At the r2SCAN meta-GGA level, Au4 Ba2 Ga3 Sn1 (P-4m2) shows a DOS near EF (about ±0.4 eV) of 0.452 states/eV per atom.
At the Stillinger-Weber (force field) level, Cd2 Hg1 Te3 (Cmc2_1) shows an average volume per atom of 34 A^3/atom.
At the r2SCAN+rVV10 level, a manganese-for-iridium substitution in rutile IrO2 (1 out of 8) shows a DOS near EF (about ±0.4 eV) of 0.417 states/eV per atom, a spin polarization near EF of 5.79 %, a total magnetic moment per cell of 1.668 μ_B and a maximum atom-resolved spin moment of 2.565 μ_B.
According to rev-vdW-DF2, ordered CuSbSe0.75S0.25Te (Pm) has a D_calc of 6.168 g cm⁻³, an average distance from each atom to its closest neighbor of 2.682 Å, a cell length a of 7.201 Å, a cell length b of 4.165 Å, a unit-cell parameter c of 13.85 Å and a conventional unit cell angle β of 99.87 degrees.
At the r2SCAN meta-GGA level, a (100)-oriented surface of Au1 Na2 O2 Rb1 (Pnnm) (11.2 Å slab) shows an E_vac − E_VBM of 3.5 eV.
According to BEEF-vdW, a (100)-oriented surface of Pd3 Pt4 (Immm) (5.5 Å slab) has a work function of 5.5 eV.
According to r2SCAN meta-GGA, Co2 Cu1 Nb1 (Fm-3m) has a computed VBM–CBM gap of 0.0 eV.
At the HSE06 hybrid DFT level, Ga substituting for Ge (site 3 of 4) in a sheet of Ge4SSe3 (1 in 16) shows an EA of 4.1 eV.
According to HSE06 hybrid DFT, Hf2 O9 Pb3 Sn1 (P3m1) has a computed largest energy gap near the Fermi level of 4.170 eV and a computed energy gap between occupied and unoccupied states of 4.170 eV.
At the DFT (PBEsol) level, Sr2TiSnO6 (Fm-3m) shows an average volume per atom of 13 A^3/atom.
At the SCAN level, a neutral silver vacancy in Ag1 Li1 O4 Sr2 (P4/mmm) (32-atom host supercell, chemical potentials taken from the elemental phases) (remark: doubtful: it includes the strain energy of another functional's geometry) shows an E_f of 3.8 eV.
According to DFT (PBEsol), a selenium-for-phosphorus substitution (3-fold site) in Ni1 P1 V1 (P-62m) (1 out of 9) has a DOS near EF (about ±0.4 eV) of 0.946 states/eV per atom.
According to HSE06 hybrid DFT, a (010)-oriented surface of Cs1 Mg1 Te2 Tl1 (C2/m) (4.7 Å slab) has a computed min. direct gap of 2.881 eV.
At the DFT (PBEsol) level, a neutral germanium vacancy in Co1 Ge2 Sr1 (R-3m) (calculated in a cell of 32 atoms) (remark: doubtful) shows a total magnetic moment per cell of 3.852 μ_B.
At the DFT (PBEsol) level, a (010)-oriented surface of Co2 Ni1 Si2 Ti1 (P2_1/m) (7.3 Å slab) shows a work function of 4.7 eV.
According to r2SCAN meta-GGA, a palladium-for-silver substitution (6-fold site) in Ag8 Ca3 (Im-3m) (1 out of 32) has a substitutional energy of -0.6 eV.